Computed values

Task: estimate the HSE06-D3(BJ)//r²SCAN+rVV10 result for the reaction SiH2Cl2(g) → SiH2Cl* + Cl* (dissociative adsorption; SiH2Cl goes to the Si rest atom and Cl to the Si adatom) at an adatom and the nearest rest atom (bare Si and bare Si) on clean Si(111)-2×2 with adatoms (1.54 nm² cell) (remark: r2SCAN+rVV10 missed its lab check on barriers).
Answer: activation barrier (from the adsorbed state) 0.26 eV, transition-state energy (relative to the separated reactants) -0.26 eV, reverse barrier 2.14 eV and overall barrier (largest rise from any state to a later one) 0.26 eV

Q: What does rev-vdW-DF2//r²SCAN+rVV10 give for the etch step (*O)3Si(OH) + FNO(g) → (*O)3SiF + OH(NO)(g) (FNO replacing OH) on hydroxylated (101) surface of α-cristobalite SiO$_2$ with 4.9 single silanol groups nm⁻² (1.63 nm² cell) (remark: r2SCAN+rVV10 missed its lab check on barriers; a lower path may exist)?
A: The activation barrier (from the adsorbed state) is 0.64 eV, the transition-state energy (relative to the separated reactants) is 0.22 eV, the reverse barrier (from the adsorbed products) is 0.94 eV and the overall barrier (largest rise from any state to a later one, desorption included) is 0.64 eV.